| compound | symmetry | method | remark | Ga₂TeS–In₂TeS mixing energy (R3m endmembers as reference) [meV atom⁻¹] |
|---|---|---|---|---|
| InGa3Te2S2 | Pm | HSE06+D3(BJ) | doubtful: it includes the strain energy of another functional's geometry | 41.37 |